At the r2SCAN+rVV10 level, RuO4 adsorbed on a full inhibitor layer of acetic acid (bound by AcOH + OH* → C2H3O2* + H2O; 3.4 per nm²) on amorphous SiO$_{2}$ with 4.1×10¹⁴ OH/cm² (in-plane cell area 1.45 nm²) (remark: one patch of a glass that a learned potential made; the slab has a lower form) shows a smallest separation between an Ru atom of the molecule and an O atom of an inhibitor of 3.20 angstrom, a height of the precursor Ru atom above the topmost heavy atom of the undisturbed layer of -1.0 angstrom and a total Bader charge of the adsorbed molecule of -0.02 e.